Computed values

ScZr4 [I4/m] by PET-OMat-S (machine-learned potential) => G_VRH 29.79 GPa, Hill Young's modulus EH 79.01 GPa, elastic stiffness constant C11 110.2 GPa, elastic stiffness constant C12 56.08 GPa, elastic stiffness constant C13 60.41 GPa, elastic stiffness constant C33 107.1 GPa
ScCoSi [P4/nmm], on the lattice of LuCoSi by GGA-PBEsol => theoretical energy gap 0.00 eV
rhombohedral KIBr₂ [No. 166] by MS1 => formation energy from the elements -1.04 eV atom⁻¹
LiCdIrH6 [F-43m] by BLYP+D3(BJ)+SOC => lowest Γ-point phonon frequency excluding acoustic modes (imaginary reported as negative) -305.9 cm⁻¹
tetragonal Ta₂WTi₂ [No. 107] by HSE06 => theoretical energy gap 0.00 eV
cubic ordered BaZr₀.₅Ti₀.₅Se₃ [No. 225] by r²SCAN => formation energy from the elements -1.77 eV atom⁻¹
CuPt-ordered GaP₀.₅As₀.₅ by GGA-PBEsol => volume per atom 21.4 A^3/atom
W3Ti [Pm-3n] by OFR2 => formation energy from the elements 0.08 eV atom⁻¹